Simulation summary

Calculations on orthorhombic K<sub>3</sub>NbO<sub>2</sub>S<sub>2</sub> (Fmm2) with HSE yield an energy of formation of -1.8 eV per atom.

Calculations on Rh substituting for Cu (site 2 of 2) in Cu2ZnGeTe4 (I-4) (1 in 8) with r²SCAN yield a lattice constant a of 6.033 Å, a lattice constant c of 12.00 Å, a mean distance from the doped site to its 4 nearest neighbours of 2.547 Å and a change in volume per atom of 0.349 %.

Calculations on a (100) slab of orthorhombic Fe<sub>5</sub>Ir (Cmmm) (t<sub>film</sub> = 6.1 Å) with HSE yield a density of states within about 0.2 eV of the Fermi level of 0.381 states/eV per atom, a spin polarisation near the Fermi level of -39.18 % and a largest spin moment on one atom of 3.281 μB.

With GGA-PBEsol, we obtain for a neutral Si-on-Ti antisite (Si<sub>Ti</sub>) in tetragonal TbTiSi (P4/nmm) (24 atoms per supercell) a density of states within about 0.4 eV of the Fermi level of 2.870 states/eV per atom, a spin polarisation near the Fermi level of -66.82 %, a net spin moment of the cell of 49.41 μB and a largest spin moment on one atom of 6.051 μB.

Calculations on Ru4Si3Ge3 (C222) with GGA-PBEsol yield a volume of 14 Å³ per atom.

With rVV10, we obtain for an isolated sheet of monoclinic Sb<sub>3</sub>AsS<sub>6</sub> (P2<sub>1</sub>/m) (1 monolayer) an ionization potential of 5.5 eV.

Calculations on a neutral Au-on-Cu antisite (Au<sub>Cu</sub>) (site 1 of 7) in orthorhombic RhAuCu<sub>14</sub> (Amm2) (48-site supercell, all Δμ = 0 relative to the elemental phases) with GGA-PBEsol yield a defect formation energy of 0.0 eV.

With HSE, we obtain for a (100) slab of tetragonal TaPd<sub>8</sub> (I4/mmm) (t<sub>film</sub> = 12.4 Å) a work function of 4.7 eV.

With OFR2, we obtain for Re on the Bi site (Re<sub>Bi</sub>) in skippenite (Bi<sub>2</sub>Se<sub>2</sub>Te) (site fraction 1/14) a net spin moment of the cell of 2.002 μB and a largest spin moment on one atom of 1.430 μB.

With r²SCAN, we obtain for Na substituting for Al in CuAl2O4 (I41/amd) (1 in 8) a density of states within about 0.4 eV of the Fermi level of 0.259 states/eV per atom, a spin polarisation near the Fermi level of -91.48 %, a net spin moment of the cell of 6 μB and a largest spin moment on one atom of 0.812 μB.

With GGA-PBEsol, we obtain for tetragonal Hf<sub>3</sub>TiIr<sub>2</sub>Al<sub>16</sub> (I4mm) a density of states within about 0.4 eV of the Fermi level of 0.400 states/eV per atom and an energy of mixing from Hf2IrAl8 and Ti2IrAl8 in the P4/mmm structure of 1.980 meV/atom.

With GGA-PBEsol, we obtain for orthorhombic La<sub>3</sub>Ni<sub>2</sub>Si<sub>3</sub> (Cmcm) an elastic Debye temperature of 294.4 K.

With GGA-PBEsol, we obtain for a (11-20) slab of hexagonal YbHgSn (P6<sub>3</sub>mc) (t<sub>film</sub> = 4.8 Å) a mean distance to the nearest neighbour of 3.036 Å, a distance between the film's outermost nuclei of 2.859 Å and a shortest distance between two atoms of 3.001 Å.

With r²SCAN, we obtain for HfPd6In (P4/mmm) (remark: doubtful: the average over energy may be far from the value at the Fermi level itself, and can even change the other way) a density of states within about 0.4 eV of the Fermi level of 0.411 states/eV per atom.

Calculations on Pb substituting for Nb in Ta2NbN3 (P-6) (1 in 6) with LAK yield a density of states within about 0.4 eV of the Fermi level of 0.163 states/eV per atom.

With HSE, we obtain for P on the Te site (P<sub>Te</sub>) in trigonal In<sub>3</sub>SbTe<sub>2</sub> (P-3m1) (site fraction 1/8) a density of states within about 0.4 eV of the Fermi level of 0.264 states/eV per atom.

With AM05, we obtain for a substitutional La atom (La<sub>W</sub>) in cubic W (Im-3m) (12.5% La doping) a density of states within about 0.4 eV of the Fermi level of 0.620 states/eV per atom.

With HSE, we obtain for Sc on the Ti site (Sc<sub>Ti</sub>) in rhombohedral TiTaCo<sub>3</sub>Cu (R3m) (site fraction 1/4) a substitution energy of 0.1 eV.

With HSE, we obtain for a (10-11) slab of trigonal UBi<sub>2</sub>O<sub>6</sub> (P-3m1) (t<sub>film</sub> = 9.5 Å) a calculated smallest direct gap of 3.062 eV.

Calculations on a neutral S vacancy (site 2 of 2) in Pt5S4Se6 (P-3m1) (45-atom cell) with rVV10 yield a density of states within about 0.4 eV of the Fermi level of 0.268 states/eV per atom.

With r2SCAN+rVV10, we obtain for Pd on the Ni site (Pd<sub>Ni</sub>) (site 3 of 5) in tetragonal Fe<sub>4</sub>Co<sub>3</sub>Ni<sub>9</sub> (P-4m2) (11.1% Pd doping) a density of states within about 0.4 eV of the Fermi level of 0.581 states/eV per atom, a spin polarisation near the Fermi level of -51.48 %, a net spin moment of the cell of 23.28 μB and a largest spin moment on one atom of 3.265 μB.

With vdW-DF-C09, we obtain for P substituting for Se in RbPt2Se3 (R-3m) (1 in 12) a calculated widest gap near the Fermi level of 0.209 eV and a calculated gap between filled and empty levels of 0.000 eV.

Calculations on SrCuTiH6 (F-43m) with GGA-PBEsol yield a lattice constant a of 7.401 Å.

Calculations on VPd2Au (R3m) with MACE-MPA-0 (machine-learned potential) (remark: without LO-TO splitting) yield a top optical phonon of 259 cm⁻¹.